First-principles data

- Cu7InO4 (P2/m): PBE cell parameter a 4.421 Å, unit cell dimension b 5.940 Å, unit-cell parameter c 6.832 Å
- Sb2SeTe2 (P1): PBE+D3(BJ) cell parameter a 4.189 Å, unit cell dimension b 7.255 Å, unit-cell parameter c 10.11 Å